Simulation summary

r2SCAN+rVV10 gives BaSrNI (space group R-3m, #166) a phonon contribution to the Helmholtz free energy (T = 50 K) of 25 meV atom⁻¹, a phonon contribution to the Helmholtz free energy (T = 100 K) of 18 meV atom⁻¹, a phonon contribution to the Helmholtz free energy (T = 200 K) of -7 meV atom⁻¹, a phonon contribution to the Helmholtz free energy (T = 298 K) of -43 meV atom⁻¹, a phonon contribution to the Helmholtz free energy (T = 600 K) of -198 meV atom⁻¹ and a phonon contribution to the Helmholtz free energy (T = 1000 K) of -464 meV atom⁻¹.

r²SCAN predicts that Zn2GeS4 (space group I-42m, #121) has a phonon contribution to the Helmholtz free energy (T = 50 K) of 41 meV atom⁻¹, a phonon contribution to the Helmholtz free energy (T = 100 K) of 38 meV atom⁻¹, a phonon contribution to the Helmholtz free energy (T = 200 K) of 23 meV atom⁻¹, a phonon contribution to the Helmholtz free energy (T = 298 K) of -2 meV atom⁻¹, a phonon contribution to the Helmholtz free energy (T = 600 K) of -120 meV atom⁻¹ and a phonon contribution to the Helmholtz free energy (T = 1000 K) of -334 meV atom⁻¹.

r²SCAN gives anti-K2NiF4-type Ca4As2O a phonon contribution to the Helmholtz free energy (T = 50 K) of 35 meV atom⁻¹, a phonon contribution to the Helmholtz free energy (T = 100 K) of 31 meV atom⁻¹, a phonon contribution to the Helmholtz free energy (T = 200 K) of 13 meV atom⁻¹, a phonon contribution to the Helmholtz free energy (T = 298 K) of -15 meV atom⁻¹, a phonon contribution to the Helmholtz free energy (T = 600 K) of -143 meV atom⁻¹ and a phonon contribution to the Helmholtz free energy (T = 1000 K) of -373 meV atom⁻¹.

r²SCAN predicts that Ru2ZrSn (space group Fm-3m) has a phonon contribution to the Helmholtz free energy (T = 50 K) of 33 meV atom⁻¹, a phonon contribution to the Helmholtz free energy (T = 100 K) of 30 meV atom⁻¹, a phonon contribution to the Helmholtz free energy (T = 200 K) of 14 meV atom⁻¹, a phonon contribution to the Helmholtz free energy (T = 298 K) of -13 meV atom⁻¹, a phonon contribution to the Helmholtz free energy (T = 600 K) of -138 meV atom⁻¹ and a phonon contribution to the Helmholtz free energy (T = 1000 K) of -364 meV atom⁻¹.

r²SCAN predicts that KCu2(SO4)2(OH)2 (space group C2/m, #12) has a phonon contribution to the Helmholtz free energy (T = 50 K) of 112 meV atom⁻¹, a phonon contribution to the Helmholtz free energy (T = 100 K) of 110 meV atom⁻¹, a phonon contribution to the Helmholtz free energy (T = 200 K) of 101 meV atom⁻¹, a phonon contribution to the Helmholtz free energy (T = 298 K) of 86 meV atom⁻¹, a phonon contribution to the Helmholtz free energy (T = 600 K) of 9 meV atom⁻¹ and a phonon contribution to the Helmholtz free energy (T = 1000 K) of -142 meV atom⁻¹.

r²SCAN predicts that Ba3MoO6 (space group R-3, #148) has a phonon contribution to the Helmholtz free energy (T = 50 K) of 51 meV atom⁻¹, a phonon contribution to the Helmholtz free energy (T = 100 K) of 48 meV atom⁻¹, a phonon contribution to the Helmholtz free energy (T = 200 K) of 33 meV atom⁻¹, a phonon contribution to the Helmholtz free energy (T = 298 K) of 10 meV atom⁻¹, a phonon contribution to the Helmholtz free energy (T = 600 K) of -100 meV atom⁻¹ and a phonon contribution to the Helmholtz free energy (T = 1000 K) of -303 meV atom⁻¹.

r2SCAN+U gives K2MnU3O11 (space group R-3c, #167) a phonon contribution to the Helmholtz free energy (T = 50 K) of 55 meV atom⁻¹, a phonon contribution to the Helmholtz free energy (T = 100 K) of 53 meV atom⁻¹, a phonon contribution to the Helmholtz free energy (T = 200 K) of 40 meV atom⁻¹, a phonon contribution to the Helmholtz free energy (T = 298 K) of 19 meV atom⁻¹, a phonon contribution to the Helmholtz free energy (T = 600 K) of -83 meV atom⁻¹ and a phonon contribution to the Helmholtz free energy (T = 1000 K) of -275 meV atom⁻¹.

r²SCAN gives BaY2GeN4 (space group Cmcm) a phonon contribution to the Helmholtz free energy (T = 50 K) of 57 meV atom⁻¹, a phonon contribution to the Helmholtz free energy (T = 100 K) of 55 meV atom⁻¹, a phonon contribution to the Helmholtz free energy (T = 200 K) of 44 meV atom⁻¹, a phonon contribution to the Helmholtz free energy (T = 298 K) of 25 meV atom⁻¹, a phonon contribution to the Helmholtz free energy (T = 600 K) of -72 meV atom⁻¹ and a phonon contribution to the Helmholtz free energy (T = 1000 K) of -257 meV atom⁻¹.

r2SCAN+rVV10 gives boron monoselenide (space group R-3m, #166) a phonon contribution to the Helmholtz free energy (T = 50 K) of 76 meV atom⁻¹, a phonon contribution to the Helmholtz free energy (T = 100 K) of 74 meV atom⁻¹, a phonon contribution to the Helmholtz free energy (T = 200 K) of 66 meV atom⁻¹, a phonon contribution to the Helmholtz free energy (T = 298 K) of 50 meV atom⁻¹, a phonon contribution to the Helmholtz free energy (T = 600 K) of -32 meV atom⁻¹ and a phonon contribution to the Helmholtz free energy (T = 1000 K) of -194 meV atom⁻¹.

r2SCAN+U predicts that elpasolite Cs2KCrF6 has a phonon contribution to the Helmholtz free energy (T = 50 K) of 40 meV atom⁻¹, a phonon contribution to the Helmholtz free energy (T = 100 K) of 35 meV atom⁻¹, a phonon contribution to the Helmholtz free energy (T = 200 K) of 17 meV atom⁻¹, a phonon contribution to the Helmholtz free energy (T = 298 K) of -12 meV atom⁻¹, a phonon contribution to the Helmholtz free energy (T = 600 K) of -140 meV atom⁻¹ and a phonon contribution to the Helmholtz free energy (T = 1000 K) of -369 meV atom⁻¹.

r²SCAN gives Ni3Cu (space group Pm-3m) a phonon contribution to the Helmholtz free energy (T = 50 K) of 38 meV atom⁻¹, a phonon contribution to the Helmholtz free energy (T = 100 K) of 36 meV atom⁻¹, a phonon contribution to the Helmholtz free energy (T = 200 K) of 22 meV atom⁻¹, a phonon contribution to the Helmholtz free energy (T = 298 K) of -1 meV atom⁻¹, a phonon contribution to the Helmholtz free energy (T = 600 K) of -116 meV atom⁻¹ and a phonon contribution to the Helmholtz free energy (T = 1000 K) of -328 meV atom⁻¹.

r2SCAN+U gives Sr3Fe3TaSi2O14 (space group P321, #150) a phonon contribution to the Helmholtz free energy (T = 50 K) of 71 meV atom⁻¹, a phonon contribution to the Helmholtz free energy (T = 100 K) of 69 meV atom⁻¹, a phonon contribution to the Helmholtz free energy (T = 200 K) of 59 meV atom⁻¹, a phonon contribution to the Helmholtz free energy (T = 298 K) of 41 meV atom⁻¹, a phonon contribution to the Helmholtz free energy (T = 600 K) of -49 meV atom⁻¹ and a phonon contribution to the Helmholtz free energy (T = 1000 K) of -222 meV atom⁻¹.

r²SCAN predicts that NaNpO2(CO3) (space group Pmn2_1, #31) has a phonon contribution to the Helmholtz free energy (T = 50 K) of 84 meV atom⁻¹, a phonon contribution to the Helmholtz free energy (T = 100 K) of 81 meV atom⁻¹, a phonon contribution to the Helmholtz free energy (T = 200 K) of 69 meV atom⁻¹, a phonon contribution to the Helmholtz free energy (T = 298 K) of 49 meV atom⁻¹, a phonon contribution to the Helmholtz free energy (T = 600 K) of -44 meV atom⁻¹ and a phonon contribution to the Helmholtz free energy (T = 1000 K) of -219 meV atom⁻¹.

r²SCAN gives scandium niobate (space group C2/m, #12) a phonon contribution to the Helmholtz free energy (T = 50 K) of 70 meV atom⁻¹, a phonon contribution to the Helmholtz free energy (T = 100 K) of 69 meV atom⁻¹, a phonon contribution to the Helmholtz free energy (T = 200 K) of 61 meV atom⁻¹, a phonon contribution to the Helmholtz free energy (T = 298 K) of 47 meV atom⁻¹, a phonon contribution to the Helmholtz free energy (T = 600 K) of -35 meV atom⁻¹ and a phonon contribution to the Helmholtz free energy (T = 1000 K) of -197 meV atom⁻¹.

r2SCAN+U predicts that La2MnVO6 (space group P2_1/c, #14) has a phonon contribution to the Helmholtz free energy (T = 50 K) of 55 meV atom⁻¹, a phonon contribution to the Helmholtz free energy (T = 100 K) of 53 meV atom⁻¹, a phonon contribution to the Helmholtz free energy (T = 200 K) of 42 meV atom⁻¹, a phonon contribution to the Helmholtz free energy (T = 298 K) of 22 meV atom⁻¹, a phonon contribution to the Helmholtz free energy (T = 600 K) of -76 meV atom⁻¹ and a phonon contribution to the Helmholtz free energy (T = 1000 K) of -263 meV atom⁻¹.

r²SCAN predicts that Tl2SeO4 (space group Pnma) has a phonon contribution to the Helmholtz free energy (T = 50 K) of 49 meV atom⁻¹, a phonon contribution to the Helmholtz free energy (T = 100 K) of 42 meV atom⁻¹, a phonon contribution to the Helmholtz free energy (T = 200 K) of 16 meV atom⁻¹, a phonon contribution to the Helmholtz free energy (T = 298 K) of -19 meV atom⁻¹, a phonon contribution to the Helmholtz free energy (T = 600 K) of -164 meV atom⁻¹ and a phonon contribution to the Helmholtz free energy (T = 1000 K) of -411 meV atom⁻¹.

r²SCAN predicts that Be2GeSiN4 (space group I-4, #82) has a phonon contribution to the Helmholtz free energy (T = 50 K) of 110 meV atom⁻¹, a phonon contribution to the Helmholtz free energy (T = 100 K) of 109 meV atom⁻¹, a phonon contribution to the Helmholtz free energy (T = 200 K) of 107 meV atom⁻¹, a phonon contribution to the Helmholtz free energy (T = 298 K) of 100 meV atom⁻¹, a phonon contribution to the Helmholtz free energy (T = 600 K) of 53 meV atom⁻¹ and a phonon contribution to the Helmholtz free energy (T = 1000 K) of -58 meV atom⁻¹.

r²SCAN predicts that YBiO3 (space group Pnma, #62) has a phonon contribution to the Helmholtz free energy (T = 50 K) of 50 meV atom⁻¹, a phonon contribution to the Helmholtz free energy (T = 100 K) of 47 meV atom⁻¹, a phonon contribution to the Helmholtz free energy (T = 200 K) of 34 meV atom⁻¹, a phonon contribution to the Helmholtz free energy (T = 298 K) of 11 meV atom⁻¹, a phonon contribution to the Helmholtz free energy (T = 600 K) of -96 meV atom⁻¹ and a phonon contribution to the Helmholtz free energy (T = 1000 K) of -296 meV atom⁻¹.

r2SCAN+U gives spinel MnIn2O4 a phonon contribution to the Helmholtz free energy (T = 50 K) of 59 meV atom⁻¹, a phonon contribution to the Helmholtz free energy (T = 100 K) of 57 meV atom⁻¹, a phonon contribution to the Helmholtz free energy (T = 200 K) of 47 meV atom⁻¹, a phonon contribution to the Helmholtz free energy (T = 298 K) of 30 meV atom⁻¹, a phonon contribution to the Helmholtz free energy (T = 600 K) of -62 meV atom⁻¹ and a phonon contribution to the Helmholtz free energy (T = 1000 K) of -241 meV atom⁻¹.

r²SCAN predicts that orthorhombic SrNbO3 has a phonon contribution to the Helmholtz free energy (T = 50 K) of 58 meV atom⁻¹, a phonon contribution to the Helmholtz free energy (T = 100 K) of 56 meV atom⁻¹, a phonon contribution to the Helmholtz free energy (T = 200 K) of 45 meV atom⁻¹, a phonon contribution to the Helmholtz free energy (T = 298 K) of 26 meV atom⁻¹, a phonon contribution to the Helmholtz free energy (T = 600 K) of -71 meV atom⁻¹ and a phonon contribution to the Helmholtz free energy (T = 1000 K) of -255 meV atom⁻¹.

r²SCAN predicts that AuAsO4 (space group C2/c, #15) has a phonon contribution to the Helmholtz free energy (T = 50 K) of 74 meV atom⁻¹, a phonon contribution to the Helmholtz free energy (T = 100 K) of 72 meV atom⁻¹, a phonon contribution to the Helmholtz free energy (T = 200 K) of 61 meV atom⁻¹, a phonon contribution to the Helmholtz free energy (T = 298 K) of 43 meV atom⁻¹, a phonon contribution to the Helmholtz free energy (T = 600 K) of -45 meV atom⁻¹ and a phonon contribution to the Helmholtz free energy (T = 1000 K) of -216 meV atom⁻¹.

r2SCAN+U+rVV10 gives RbMn2Cl5 (space group Cmcm, #63) a phonon contribution to the Helmholtz free energy (T = 50 K) of 26 meV atom⁻¹, a phonon contribution to the Helmholtz free energy (T = 100 K) of 21 meV atom⁻¹, a phonon contribution to the Helmholtz free energy (T = 200 K) of -2 meV atom⁻¹, a phonon contribution to the Helmholtz free energy (T = 298 K) of -36 meV atom⁻¹, a phonon contribution to the Helmholtz free energy (T = 600 K) of -183 meV atom⁻¹ and a phonon contribution to the Helmholtz free energy (T = 1000 K) of -438 meV atom⁻¹.

r2SCAN+U predicts that MnVP2O7 (space group C2, #5) has a phonon contribution to the Helmholtz free energy (T = 50 K) of 90 meV atom⁻¹, a phonon contribution to the Helmholtz free energy (T = 100 K) of 89 meV atom⁻¹, a phonon contribution to the Helmholtz free energy (T = 200 K) of 81 meV atom⁻¹, a phonon contribution to the Helmholtz free energy (T = 298 K) of 67 meV atom⁻¹, a phonon contribution to the Helmholtz free energy (T = 600 K) of -7 meV atom⁻¹ and a phonon contribution to the Helmholtz free energy (T = 1000 K) of -157 meV atom⁻¹.

r²SCAN predicts that SrCa2S3 (space group P-3m1, #164) has a phonon contribution to the Helmholtz free energy (T = 50 K) of 34 meV atom⁻¹, a phonon contribution to the Helmholtz free energy (T = 100 K) of 32 meV atom⁻¹, a phonon contribution to the Helmholtz free energy (T = 200 K) of 16 meV atom⁻¹, a phonon contribution to the Helmholtz free energy (T = 298 K) of -10 meV atom⁻¹, a phonon contribution to the Helmholtz free energy (T = 600 K) of -133 meV atom⁻¹ and a phonon contribution to the Helmholtz free energy (T = 1000 K) of -355 meV atom⁻¹.

r2SCAN+rVV10 predicts that ordered GaSb0.5P0.5 (space group P-4m2, #115) has a phonon contribution to the Helmholtz free energy (T = 50 K) of 35 meV atom⁻¹, a phonon contribution to the Helmholtz free energy (T = 100 K) of 31 meV atom⁻¹, a phonon contribution to the Helmholtz free energy (T = 200 K) of 14 meV atom⁻¹, a phonon contribution to the Helmholtz free energy (T = 298 K) of -15 meV atom⁻¹, a phonon contribution to the Helmholtz free energy (T = 600 K) of -143 meV atom⁻¹ and a phonon contribution to the Helmholtz free energy (T = 1000 K) of -373 meV atom⁻¹.

r²SCAN predicts that Rb2Sr2(CO3)3 (space group I2_13, #199) has a phonon contribution to the Helmholtz free energy (T = 50 K) of 89 meV atom⁻¹, a phonon contribution to the Helmholtz free energy (T = 100 K) of 86 meV atom⁻¹, a phonon contribution to the Helmholtz free energy (T = 200 K) of 72 meV atom⁻¹, a phonon contribution to the Helmholtz free energy (T = 298 K) of 50 meV atom⁻¹, a phonon contribution to the Helmholtz free energy (T = 600 K) of -48 meV atom⁻¹ and a phonon contribution to the Helmholtz free energy (T = 1000 K) of -228 meV atom⁻¹.

r²SCAN predicts that YSc3O6 (space group Ia-3, #206) has a phonon contribution to the Helmholtz free energy (T = 50 K) of 67 meV atom⁻¹, a phonon contribution to the Helmholtz free energy (T = 100 K) of 66 meV atom⁻¹, a phonon contribution to the Helmholtz free energy (T = 200 K) of 59 meV atom⁻¹, a phonon contribution to the Helmholtz free energy (T = 298 K) of 45 meV atom⁻¹, a phonon contribution to the Helmholtz free energy (T = 600 K) of -34 meV atom⁻¹ and a phonon contribution to the Helmholtz free energy (T = 1000 K) of -195 meV atom⁻¹.

r²SCAN gives BaIn2 (space group Imma) a phonon contribution to the Helmholtz free energy (T = 50 K) of 15 meV atom⁻¹, a phonon contribution to the Helmholtz free energy (T = 100 K) of 6 meV atom⁻¹, a phonon contribution to the Helmholtz free energy (T = 200 K) of -26 meV atom⁻¹, a phonon contribution to the Helmholtz free energy (T = 298 K) of -70 meV atom⁻¹, a phonon contribution to the Helmholtz free energy (T = 600 K) of -251 meV atom⁻¹ and a phonon contribution to the Helmholtz free energy (T = 1000 K) of -550 meV atom⁻¹.

r2SCAN+U gives Sr3Fe2O7 (space group I4/mmm) a phonon contribution to the Helmholtz free energy (T = 50 K) of 53 meV atom⁻¹, a phonon contribution to the Helmholtz free energy (T = 100 K) of 51 meV atom⁻¹, a phonon contribution to the Helmholtz free energy (T = 200 K) of 41 meV atom⁻¹, a phonon contribution to the Helmholtz free energy (T = 298 K) of 22 meV atom⁻¹, a phonon contribution to the Helmholtz free energy (T = 600 K) of -75 meV atom⁻¹ and a phonon contribution to the Helmholtz free energy (T = 1000 K) of -261 meV atom⁻¹.

r2SCAN+U predicts that LiFeSe4O10 (space group Pnc2) has a phonon contribution to the Helmholtz free energy (T = 50 K) of 66 meV atom⁻¹, a phonon contribution to the Helmholtz free energy (T = 100 K) of 64 meV atom⁻¹, a phonon contribution to the Helmholtz free energy (T = 200 K) of 53 meV atom⁻¹, a phonon contribution to the Helmholtz free energy (T = 298 K) of 35 meV atom⁻¹, a phonon contribution to the Helmholtz free energy (T = 600 K) of -57 meV atom⁻¹ and a phonon contribution to the Helmholtz free energy (T = 1000 K) of -234 meV atom⁻¹.

r²SCAN gives Na2RuO3 (space group C2/c, #15) a phonon contribution to the Helmholtz free energy (T = 50 K) of 62 meV atom⁻¹, a phonon contribution to the Helmholtz free energy (T = 100 K) of 61 meV atom⁻¹, a phonon contribution to the Helmholtz free energy (T = 200 K) of 53 meV atom⁻¹, a phonon contribution to the Helmholtz free energy (T = 298 K) of 38 meV atom⁻¹, a phonon contribution to the Helmholtz free energy (T = 600 K) of -47 meV atom⁻¹ and a phonon contribution to the Helmholtz free energy (T = 1000 K) of -216 meV atom⁻¹.

r2SCAN+rVV10 predicts that AgPb2Br5 (space group C2/c, #15) has a phonon contribution to the Helmholtz free energy (T = 50 K) of 12 meV atom⁻¹, a phonon contribution to the Helmholtz free energy (T = 100 K) of 1 meV atom⁻¹, a phonon contribution to the Helmholtz free energy (T = 200 K) of -36 meV atom⁻¹, a phonon contribution to the Helmholtz free energy (T = 298 K) of -85 meV atom⁻¹, a phonon contribution to the Helmholtz free energy (T = 600 K) of -280 meV atom⁻¹ and a phonon contribution to the Helmholtz free energy (T = 1000 K) of -599 meV atom⁻¹.